Computed values

compound, case, theory, remark, result
parallel bilayer of WSi2N4 in AbBcBbA AbBcBbA stacking, "P = 1 GPa along the layer normal, ABC notation starting at the bottom, uppercase for anion sites", rev-vdW-DF2, not checked against measurements, energy (enthalpy) relative to AbBcBbA BcCaCcB stacking 78.81 meV per unit cell; vdW gap d_vdW (atomic plane to atomic plane) 3.355 Å
parallel bilayer of MoSi2N4 in AbBcBbA AbBcBbA stacking, "P = 1 GPa along the layer normal, ABC notation starting at the bottom, uppercase for anion sites", HSE06-D3(BJ) on r2SCAN+rVV10 geometries, "not checked against measurements; sensitive to the layer spacing, which this method didn't relax", energy (enthalpy) relative to AbBcBbA BcCaCcB stacking 107.74 meV per unit cell